Calculated properties

NbWV2O8 (P2/m) by MACE-MPA-0 (machine-learned potential) (remark: doubtful: it relaxed to a cell whose proportions differ from the given one's by over 8%) -> lowest Γ-point phonon frequency excluding acoustic modes (imaginary reported as negative) -153.9 1/cm
TaS2, sheet, -1.2% biaxial strain in its plane by PET-OMAD-S (machine-learned potential) -> lowest Γ-point phonon frequency excluding acoustic modes (imaginary reported as negative) 240.6 1/cm
BaBiO2I (Cmcm) by PBE+D4 -> lowest Γ-point phonon frequency excluding acoustic modes (imaginary reported as negative) 56.35 1/cm
ordered Ta0.5Nb0.5Te4 (P422) by DFT (PBE) -> lowest Γ-point phonon frequency excluding acoustic modes (imaginary reported as negative) 52.64 1/cm
ordered Cs0.5K0.5GeBr3 (Pm) by PET-OMAD-S (machine-learned potential) -> lowest Γ-point phonon frequency excluding acoustic modes (imaginary reported as negative) 12.65 1/cm
Ca2OsGaO6 (Fm-3m) by MACE-MPA-0 (machine-learned potential) (remark: not the ground state) -> lowest Γ-point phonon frequency excluding acoustic modes (imaginary reported as negative) -221.6 1/cm
ordered Si0.5Ge0.25Sn0.25 (P3m1), +3% biaxial strain in the (0001) plane by PET-OMAD-S (machine-learned potential) -> lowest Γ-point phonon frequency excluding acoustic modes (imaginary reported as negative) 63.30 1/cm
InGaP2 (P3m1), +1.5% biaxial strain in the (0001) plane by GFN1-xTB (tight binding) -> lowest Γ-point phonon frequency excluding acoustic modes (imaginary reported as negative) 41.60 1/cm